DFT results

Calculations on Al3Mo2Cu in P4/mmm (+2% biaxial strain in the (001) plane, other dimensions held) with r2SCAN meta-GGA yield an average nearest-neighbor distance of 2.642 Å, a distance from molybdenum to the closest atom in its first coordination shell of 2.497 Å and a longest Mo–neighbour distance in the first coordination sphere of 2.872 Å.
With r2SCAN meta-GGA, we obtain for Sc₂TiZnN in P4/mmm (uniaxially strained by -4.5% along [001], zero transverse strain) an average nearest-neighbor distance of 2.254 Å, a distance from titanium to the closest atom in its first coordination shell of 1.977 Å and a longest Ti–neighbour distance in the first coordination sphere of 1.977 Å.
Calculations on Ti6Cd2C in Fm-3m (on the lattice of Ti6Al2C) with r2SCAN meta-GGA yield an average nearest-neighbor distance of 2.266 Å and an average Cd-site bond length (12 nearest neighbors) of 2.911 Å.
With r2SCAN meta-GGA, we obtain for CaAuAs in P-6m2 (+2.4% uniaxial strain along [1-100], other dimensions held) an average nearest-neighbor distance of 2.784 Å, a distance from gold to the closest atom in its first coordination shell of 2.545 Å and a longest Au–neighbour distance in the first coordination sphere of 2.551 Å.
Calculations on SiO₂ in P2₁/c (-3% (001) biaxial strain, out-of-plane dimension fixed) with DFT (PBEsol) yield an average nearest-neighbor distance of 1.613 Å, a distance from silicon to the closest atom in its first coordination shell of 1.605 Å and a longest Si–neighbour distance in the first coordination sphere of 1.628 Å.
Calculations on CsAgF4 in P4/mmm (on the lattice of CsCuF4) with r2SCAN meta-GGA yield an average nearest-neighbor distance of 2.127 Å and an average Ag-site bond length (6 nearest neighbors) of 1.956 Å.
Calculations on Te₂I in C2/m (+4.5% [001]/[010] shear strain) with HSE06+D3 yield an average nearest-neighbor distance of 2.918 Å, a distance from tellurium to the closest atom in its first coordination shell of 2.801 Å and a longest Te–neighbour distance in the first coordination sphere of 3.076 Å.
With r2SCAN meta-GGA, we obtain for TaCo4Si5 in P4/mmm (on the lattice of TaCo4Al5) an average nearest-neighbor distance of 2.490 Å and a mean first-shell distance ⟨R⟩ for the Si site of 2.455 Å.
With r2SCAN+D3(BJ), we obtain for ZrPt₃S₈ in P-3m1 (at the lattice parameters of TiPt₃S₈) an average nearest-neighbor distance of 2.416 Å and an average Zr-site bond length (6 nearest neighbors) of 2.530 Å.
With DFT (PBEsol), we obtain for TiMoFe in Imma (at the lattice parameters of ScMoFe) an average nearest-neighbor distance of 2.653 Å and an average Ti-site bond length (16 nearest neighbors) of 3.010 Å.
With DFT (PBEsol), we obtain for Co₁₀NiPtAl₄ in Imm2 (uniaxially strained by -4.5% along [100], zero transverse strain) an average nearest-neighbor distance of 2.373 Å, a distance from nickel to the closest atom in its first coordination shell of 2.396 Å and a longest Ni–neighbour distance in the first coordination sphere of 2.522 Å.
Calculations on Ba₄Cu₈SnBiAs₆ in I-42m (at the lattice parameters of Ba₄Ag₈SnBiAs₆) with r2SCAN meta-GGA yield an average nearest-neighbor distance of 2.856 Å and a mean first-shell distance ⟨R⟩ for the Cu site of 2.738 Å.